Simulation summary

Compound, Symmetry, System, Functional, Remark, Result
MoSeTe, "Pnnm, orthorhombic", "sheet, 2L", HSEsol, -, theoretical lowest direct bandgap 1.609 eV
Pb6Se5Te, "Pmmm, orthorhombic", "Br_Se (site 2 of 3), 1-in-20 replacement", MS1, doubtful: it includes the strain energy of another functional's geometry, substitutional energy -0.25 eV
TaS2, -, "Br_S in a sheet, 1-in-24 replacement", DFT (r2SCAN), -, a-axis lattice constant 3.410 angstrom; thickness excluding van der Waals radii 3.286 angstrom; mean dopant-site bond length (CN = 3) 2.866 angstrom; areal strain based on area per atom 1.518 %
PdPt2NiGe2, "P3m1, trigonal", "(11-20) surface, t_film = 8.0 Å", DFT (r2SCAN), -, N(E) within ~0.2 eV of EF 0.552 states/eV per atom
Cu3Au-type PtCu3, -, "Fe_Cu, 1-in-24 replacement", hybrid DFT (HSE06), -, N(E) within ~0.4 eV of EF 0.229 states/eV per atom; DOS spin polarization near EF -12.53 %; total spin magnetic moment of the cell 4.437 μB; largest atomic spin magnetic moment 3.793 μB
SrPtAuSn2, "P4/nmm, tetragonal", "(100) surface, t_film = 4.7 Å", BLYP, doubtful: it includes the strain energy of another functional's geometry, E_surf 0.41 J/m2
In8Al, -, "(100) film, approximately 10 Å thick", WC, -, work function 3.83 eV
Ti5CuSb2, "C2/c, monoclinic", "V_Ti× (15-fold site), calculated in a cell of 32 atoms", DFT (r2SCAN), -, N(E) within ~0.4 eV of EF 1.072 states/eV per atom